ThFe2Ni3 (P6/mmm) / r2SCAN / D$_{calc}$: 9.92 g/cm3 / energy relative to competing phases: 90 meV per atom / cohesive energy E$_{c}$: 5.03 eV/atom / total density of states (TDOS) at E$_{F}$: 0.71 per eV per atom
rhombohedral CaUO$_{4}$ / r2SCAN+rVV10 / D$_{calc}$: 7.52 g/cm3 / energy relative to competing phases: -144 meV per atom / cohesive energy E$_{c}$: 6.79 eV/atom; vs lab value: density 7.45 g/cm³
Na$_{2}$VF$_{4}$ (#55) / r2SCAN+U / D$_{calc}$: 3.33 g/cm3 / energy relative to competing phases: -2 meV per atom
TiVAlB$_{6}$ (#187) / PBE / D$_{calc}$: 4.27 g/cm3 / energy relative to competing phases: 34 meV per atom / cohesive energy E$_{c}$: 6.32 eV/atom / total density of states (TDOS) at E$_{F}$: 0.23 per eV per atom